We ran r2SCAN, with a core hole on BiSbTe3 (space group R3m) (element: Sb) and found that its site-averaged antimony 3d5/2 XPS binding energy calculated with a core hole is 528.63 eV and its range of Sb 3d5/2 core-level binding energies across sites is 0.00 eV.